Calculated properties

ScGeSe3 in R-3
functional: r²SCAN
remark: or more
maximum directional electron effective mass: 50 m₀